According to r2SCAN meta-GGA, a Ga atom (bonded to 4 O; 2.67 Å from the defect) at interstitial H (charge +1; as a hydroxyl; nearest metals Ga at 2.3 Å, In at 2.5 Å, Ga at 2.5 Å, Zn at 2.6 Å and Ga at 2.7 Å) in amorphous InGaZnO4 (cooled at 270 K/ps) (remark: not checked against measurements; a learned potential made the glass; without the cell's charged background, about 0.2 eV higher per unit of positive charge; with the core hole its sign may differ) has a Ga 1s binding energy shift in the initial-state approximation, relative to the Ga mean in the pristine film of 0.65 eV and a Ga 1s binding energy shift without final-state effects, relative to the same atom in the absence of the defect of 0.16 eV.